Simulation summary

α-cristobalite SiO₂(101) slab with single (Q3) silanols at a coverage of 4.9 nm⁻², C atom (in C6H19N3Sb; bonded to 3 H and N; C-N 1.45 Å; one of 4 alike) of reacted Sb(NMe2)3 (turned into C6H19N3Sb (with H from the slab, on O)), areal coverage of 0.61 per square nanometer by HSE06 ΔSCF on r²SCAN+rVV10 geometries (remark: its lab check passed, but had no case like this; other products may be lower; less sure, as electrons probably drifted into a level that the hole pulls down) → C 1s core-electron binding energy (CEBE) from the adsorbate-free substrate's vacuum level on a scale anchored to one measured line 291.29 eV